First-principles data

formula & symmetry & system & method & remark & substitution energy [eV] \\
\hline
AgCuIn2Se4 & I-42m & Sb substituting for Se, 1 in 16 & DFT-r2SCAN & - & 1.5 \\
MgVO$_{2}$ & C2/m, no. 12 & Sr$_{Mg}$ center, 1 out of 8 & vdW-DF-C09 & doubtful: it includes the strain energy of another functional's geometry & 1.4 \\
CuHgSeBr & Pmma & In substituting for Hg (site 2 of 2), 1 in 8 & DFT-HSE06 & doubtful: it includes the strain energy of another functional's geometry & 0.6 \\
bismuth oxytelluride & I4/mmm, no. 139 & Si$_{Te}$ center, 1 out of 5 & SOGGA & doubtful: it includes the strain energy of another functional's geometry & 3.2 \\
ScRuAl$_{5}$ & P4/mmm, no. 123 & Au$_{Ru}$ center, 1 out of 4 & PET-OMat-S (machine-learned potential) & - & 0.8 \\
lithium titanium pyrophosphate & P2$_{1}$, no. 4 & Ge$_{P}$ center (site 2 of 2), 1 out of 8 & PET-OMat-S (machine-learned potential) & - & 1.1 \\
AgCuAl2Te4 & I-4 & P substituting for Te, 1 in 16 & r²SCAN+D4 & - & 0.8 \\
AlB2-type magnesium diboride & P6/mmm, no. 191 & Zn$_{Mg}$ center, 1 out of 24 & DFT-PBEsol & - & 1.2 \\